First-principles data

hybrid DFT (HSE06) run on alpha-quartz SiO2 (space group P3221), interstitial Li, charge 0, spin 1/2, about C1 symmetry, nucleus: O with 2 Si at 1.61 to 1.63 Å, 3.29 Å from the atom with the most spin (remark: this charge is never the stable one; its structure isn't quite that of the measured centre) finished: principal ¹⁷O hyperfine value (smallest in size) = -12.1 MHz, principal ¹⁷O hyperfine value (middle in size) = -12.3 MHz, principal ¹⁷O hyperfine value (largest in size) = -18.4 MHz, core-polarization part of the isotropic ¹⁷O hyperfine coupling = 1.18 MHz
hybrid DFT (HSE06) run on α-Al₂O₃ (space group R3̄c, no. 167), C-for-Al substitution, charge +3, spin 1, about C1 symmetry, nucleus: O with 3 Al at 1.79 to 1.86 Å, 2.67 Å from the atom with the most spin finished: principal ¹⁷O hyperfine value (smallest in size) = -0.57 MHz, principal ¹⁷O hyperfine value (middle in size) = -2.33 MHz, principal ¹⁷O hyperfine value (largest in size) = -11.0 MHz, core-polarization part of the isotropic ¹⁷O hyperfine coupling = 3.11 MHz
hybrid DFT (HSE06) run on m-HfO₂, O self-interstitial complexed with the O self-interstitial, charge +1, spin 1/2, about C1 symmetry, nucleus: O with 3 Hf at 2.07 to 2.13 Å and 1 O at 2.20 Å, 2.2 Å from the atom with the most spin finished: principal ¹⁷O hyperfine value (smallest in size) = -2.39 MHz, principal ¹⁷O hyperfine value (middle in size) = -2.74 MHz, principal ¹⁷O hyperfine value (largest in size) = -94.1 MHz, core-polarization part of the isotropic ¹⁷O hyperfine coupling = 25.9 MHz